DFT results

compound; system; theory; remark; transition level above valence band of amorphous InGa3Zn2O8 (+1/-1) [eV]
H interstitial near the amorphous Al2O3/amorphous InGa3Zn2O8 interface; 1.9 Å into the amorphous Al2O3 from interface 1, bonded to 1 O at charge +1, bonded to 1 Ga at charge -1; TASK; "one site in one model; one charge is only metastable; its depth differs with its charge; the same calculation in HSE06 missed its lab check"; 2.75